transition-state theory on rev-vdW-DF2//r2SCAN+rVV10 (no better than guessing on published processes) run on bare Mo(110) versus amorphous SiO2 with 4.1 OH per nm², initial uptake of bis(tert-butylimido)bis(dimethylamido)molybdenum after the inhibitor butanal (100 Pa; a layer with a one-molecule gap in each cell wherever it stays), precursor at 10 Pa (remark: this method missed its lab check on sticking probabilities; first steps on ideal surfaces, not a film's selectivity; one patch of a glass that a learned potential made; the slab has a lower form; this approach missed its lab check on selectivity; uptake on Mo(110) may be too low; uptake on SiO2 may be too high) finished: base-10 logarithm of the uptake rate on Mo(110) relative to SiO₂ at 150 °C = -67.3, base-10 logarithm of the uptake rate on Mo(110) relative to SiO₂ at 250 °C = -56.6, base-10 logarithm of the uptake rate on Mo(110) relative to SiO₂ at 350 °C = -49.3